Within LDA, ordered In0.4Al0.6Sb (No. 119) is found to have an effective mass of electrons of 0.05 m0.

Within PBEsol, HfTa2C3 (P-3m1) is found to have a bulk modulus B0 of 242 GPa.

Within r2SCAN+SOC, TaAg2 (Cmcm) is found to have a calculated VBM–CBM gap of 0.00 eV.

Within PET-OMat-S (machine-learned potential), Ba2TiMnO6 (No. 225) (in the unit cell of Ba2ZrMnO6) is found to have a lowest q = 0 optical phonon frequency ν_opt (minus sign if imaginary) of -243.3 cm-1.